Computed values

Q: What does HSE06 with spin-orbit coupling give for NaMgHgSbTe in #156?
A: The Eg (HSE06+SOC) is 0.00 eV and the signed inversion gap at the HSE06 level (positive if normal, negative if inverted) is -0.09 eV.

Task: estimate the HSE06 with spin-orbit coupling result for CdGaBiSe in #156.
Answer: Eg (HSE06+SOC) 0.00 eV

Q: What does HSE06 with spin-orbit coupling give for Tl3GaSb4 in #215?
A: The Eg (HSE06+SOC) is 0.00 eV and the signed inversion gap at the HSE06 level (positive if normal, negative if inverted) is -1.33 eV.

Q: What does HSE06 with spin-orbit coupling give for CaAuAs in P63/mmc?
A: The Eg (HSE06+SOC) is 0.00 eV.